DFT results

r2SCAN-D4//ωB97X-D3(BJ) run on gas-phase dissociative ionization e⁻ + MnCp(CO)(OH2) → Mn(CO)(OH2)⁺ + Cp + 2 e⁻ (remark: not checked against measurements; a ground state's spin is unsure) finished: minimum energy thermochemically required for the reaction at 0 K = 9.00 eV
ωB97M-V//ωB97X-D3(BJ) run on the gas-phase dissociative ionization e⁻ + SbH2(OtBu) → SbH(OtBu)⁺ + H + 2 e⁻ (remark: not checked against measurements) finished: minimum energy thermochemically required for the reaction at 0 K = 10.11 eV